First-principles data

LaBN2 (P2_1) | DFT-r2SCAN | shear modulus 55 GPa | Young's modulus 144 GPa
W2Mo5Tc4RuAl2 (P4/mmm) | DFT-PBEsol | shear modulus 127 GPa | Young's modulus 329 GPa
AgBi3 (R-3m) | r²SCAN+rVV10 | shear modulus 18 GPa | Young's modulus 49 GPa
CdGa2SnP4 (P-42m) | r²SCAN+rVV10 | shear modulus 41 GPa | Young's modulus 105 GPa
BaMnAlF7 (C2/c) | r²SCAN+U | shear modulus 30 GPa | Young's modulus 80 GPa
CsInO2 (Pna2_1) | r²SCAN+rVV10 | shear modulus 17.1 GPa | Young's modulus 45.9 GPa
Sc4As3Te (P63/mmc) | DFT-r2SCAN | shear modulus 57 GPa | Young's modulus 140 GPa
Dy4MgRu (F-43m) | DFT-r2SCAN | shear modulus 25 GPa | Young's modulus 65 GPa
Zn(OH)2·H2O (Cc) | DFT-r2SCAN | shear modulus 16 GPa | Young's modulus 44 GPa
Mg2PbN (P6_3/mmc) | DFT-r2SCAN | shear modulus 25 GPa | Young's modulus 67 GPa
W4Si3O16 (P-4) | r²SCAN+U | shear modulus 24 GPa | Young's modulus 63 GPa
CoNi6Cu (P4/mmm) | DFT-r2SCAN | shear modulus 99 GPa | Young's modulus 256 GPa